Task: estimate the r²SCAN result for Sr2TiO4 [P21/c] (at 300 K).
Answer: lattice thermal conductivity along the a axis within a single 100 nm grain 1.5 W/(m K), lattice thermal conductivity κL of an individual 100 nm crystallite along the b axis 2.0 W/(m K) and phonon thermal conductivity in the c direction inside one 100 nm grain 1.5 W/(m K)

Task: estimate the r²SCAN+U result for NiMgSi2O6 [C2/c] (calculated at 600 K).
Answer: lattice thermal conductivity along the a axis within a single 100 nm grain 4.0 W/(m K), lattice thermal conductivity κL of an individual 100 nm crystallite along the b axis 3.6 W/(m K) and phonon thermal conductivity in the c direction inside one 100 nm grain 6.5 W/(m K)

Task: estimate the r²SCAN result for PaLaBa2O6 [P2_1/c] (calculated at 300 K).
Answer: lattice thermal conductivity along the a axis within a single 100 nm grain 1.5 W/(m K), lattice thermal conductivity κL of an individual 100 nm crystallite along the b axis 1.4 W/(m K) and phonon thermal conductivity in the c direction inside one 100 nm grain 1.5 W/(m K)

Q: What does r²SCAN give for SrSbF5 [Pbcm] (at 300 K)?
A: The lattice thermal conductivity along the a axis within a single 100 nm grain is 0.74 W/(m K), the lattice thermal conductivity κL of an individual 100 nm crystallite along the b axis is 0.80 W/(m K) and the phonon thermal conductivity in the c direction inside one 100 nm grain is 1.2 W/(m K).